Formula & Space group & Functional & States at the Fermi level [per eV per atom] \\
\hline
AuCo$_2$Ge$_4$ & R$\bar{3}$m & r²SCAN & 0.42 \\
Ga$_5$Zn & P4/mmm & r²SCAN & 0.32 \\
Bi$_4$Au$_3$Pd$_2$ & C2/m & r²SCAN & 0.38 \\
InCuZr$_2$ & P4/mmm & r²SCAN & 0.58 \\